Simulation summary

When CuAuPt2 (P4/mmm) (on the lattice of Ni2AuCu) is calculated with GGA-PBEsol (remark: without LO-TO splitting), the highest Γ-point phonon frequency is 296 cm^-1.

We ran r²SCAN+SOC on Cu4CaAs2 (R-3m) and found that its electronic density of states near the Fermi level (within about 0.2 eV) is 0.189 states/eV per atom.

We ran LAK on V6RuMo (P4/mmm) and found that its electronic density of states near the Fermi level (within about 0.2 eV) is 1.070 states/eV per atom.

We ran r²SCAN on InNaRb2F6 (I4/m) (+3.6% biaxial strain in the (110) plane, other dimensions held) (remark: doubtful) and found that its calculated smallest direct gap is 6.195 eV.

When CaPb4S5 (Immm) is calculated with GGA-PBEsol, the ΘD (elastic) is 248.6 K.

When Sn4TiS4Se6 (P3m1) is calculated with rVV10, the cell volume per atom is 25 Å^3/atom.

When SnO2 (Pnma) (on the lattice of PbO2) is calculated with GGA-PBEsol (remark: without LO-TO splitting), the highest Γ-point phonon frequency is 578 cm^-1. Measurements on unstrained SnO2 (rutile, P42/mnm) find a highest zone-centre phonon of 777 cm⁻¹ (single crystal, B2g mode).

When Ni2FeS4 (C2/m) is calculated with SevenNet-0 (machine-learned potential) (remark: doubtful: it relaxed to a cell whose proportions differ from the given one's by over 8%; without LO-TO splitting), the highest Γ-point phonon frequency is 338 cm^-1.

When PbCoRuO6 (P312) (at 8 GPa) is calculated with LDA (remark: doubtful), the cell volume per atom is 11 Å^3/atom.

When CrTi2N (R-3m) is calculated with HSE, the calculated band-gap energy is 0.0 eV.

When ScIn2YO6 (P1) is calculated with SevenNet-0 (machine-learned potential), the compression modulus is 144 GPa.

When AlRbPH (P6_3mc) (-3% biaxial strain in the (0001) plane) is calculated with LDA, the cell volume per atom is 20 Å^3/atom.